DFT results

[r2SCAN+rVV10] Ba2CuAgAs2 (P-6m2, No. 187): me* in the ab plane = 0.42 m₀, conduction-band effective mass along c = 0.79 m₀
[r2SCAN+rVV10] K3TlNp2S6 (C2/m, No. 12): b-axis electron effective mass = 19 m₀, electron effective mass me* at 17° to [101] = 34 m₀
[r2SCAN+rVV10] Na4BaBi2 (R-3m): me* in the ab plane = 0.090 m₀, conduction-band effective mass along c = 0.076 m₀
[r2SCAN] NaGaAs (C2/m, No. 12): b-axis electron effective mass = 0.11 m₀, electron effective mass along a direction 17° from [100] = 0.13 m₀, effective electron mass at 17° to the ab-plane normal = 0.25 m₀
[r2SCAN] K4Er3ScO8 (R-3m, No. 166): me* in the ab plane = 0.81 m₀, conduction-band effective mass along c = 0.84 m₀
[r2SCAN+rVV10] RbBaTaO4 (P21/m, No. 11): b-axis electron effective mass = 0.65 m₀, electron effective mass me* at 24° to [101] = 0.67 m₀, electron effective mass me* at 15° to [10−1] = 0.83 m₀
[r2SCAN+rVV10] C10H7F3N2O2S (P-1, No. 2): electron effective mass along a direction 2° from [100] = 6.9 m₀, effective mass of electrons at an angle of 12° to the crystallographic c axis = 40 m₀
[r2SCAN+rVV10] K2ScNpS4 (P2/m, No. 10): b-axis electron effective mass = 0.38 m₀, electron effective mass along a direction 6° from [100] = 0.39 m₀, effective electron mass at 6° to the ab-plane normal = 1.1 m₀